Calculated properties

Task: estimate the PET-OMAD-S (machine-learned potential) result for AlInN3Sc (P3m1).
Answer: E_f -1.01 eV/atom

Task: estimate the PBE result for C2Hf2NZr (P-3m1).
Answer: E_f -1.27 eV/atom

Task: estimate the PET-MAD-S 1.6+D3(BJ) (machine-learned potential) result for GeMgN2 (R-3m).
Answer: E_f -0.61 eV/atom

Q: What does PBE give for C2HfTi (I41/amd) (remark: doubtful: it includes the strain energy of another functional's geometry)?
A: The E_f is -0.86 eV/atom.

Q: What does r²SCAN give for C2TiW (P-4m2)?
A: The E_f is -0.08 eV/atom.

Q: What does PBE+D3 give for Al2AsGaP2 (I-4m2)?
A: The E_f is -0.53 eV/atom.

Task: estimate the PET-OMAD-S (machine-learned potential) result for AuCuAl2 (P2/m).
Answer: E_f -0.23 eV/atom

Q: What does WC give for CaCu5 (P6/mmm)?
A: The E_f is -0.12 eV/atom.